Simulation summary

## InAlSb2 (P3m1), -0.75% biaxial strain in the (0001) plane
N12 results
V/N: 31.2 Å³/atom

## Bi4Al2Ga3Sb (#1)
r2SCAN+D4 results
V/N: 31.1 Å³/atom

## ordered YAl0.5In0.5O3 (#14)
r2SCAN results
V/N: 11.5 Å³/atom

## Sr2CuZnO4 (P4/mmm), +1% biaxial strain in the (001) plane
CHGNet 0.3.0 (machine-learned potential) results
V/N: 16.3 Å³/atom